{"compound": "SiBr2CH3(a) → CH3(a) + SiBr2(a) at the Si-terminated Mo5Si3(110) surface", "method": "optB88-vdW//rev-vdW-DF2", "remark": "not checked against measurements", "reaction energy (each species adsorbed separately) [eV]": -0.14}